Simulation summary

Compound	System	Method	Remark	Result
F-bearing amorphous SiO2, rearranged	recoil ejection of SiF from the surface, 23.14 eV recoil of SiF as a whole along the outward surface normal, 3 Si-O bonds to the surface, Si 1.22 Å below the highest atom, 1.45 nm² cell, 0 K, single trajectory, departing fragment = kicked atoms plus any ligands still attached, minus any atoms that broke away	r²SCAN molecular dynamics	a learned potential made the glass	force pulling the departing fragment back (at 72.21 fs) 3.79 eV/Å; force pulling the departing fragment back (at 102.9 fs) 3.32 eV/Å; force pulling the departing fragment back (at 136.59 fs) 1.73 eV/Å
reconstructed a-InGaZnO4 surface with OH, further modified with 3.4 HCl per nm²	recoil ejection of ZnCl from the surface, 5.227 eV recoil of ZnCl as a whole along the outward surface normal, 2 Zn-O bonds to the surface, Zn 1.08 Å below the highest atom, 1.16 nm² cell, 0 K, single trajectory, departing fragment = kicked atoms plus any ligands still attached, minus any atoms that broke away	r²SCAN molecular dynamics	may be off, as the trajectory didn't conserve energy well; a learned potential made the glass	force pulling the departing fragment back (at 16.3 fs) 1.99 eV/Å; force pulling the departing fragment back (at 34.3 fs) 2.77 eV/Å; force pulling the departing fragment back (at 56.8 fs) 2.44 eV/Å; force pulling the departing fragment back (at 85.3 fs) 0.41 eV/Å; force pulling the departing fragment back (at 121.3 fs) 1.28 eV/Å; force pulling the departing fragment back (at 167.8 fs) 1.23 eV/Å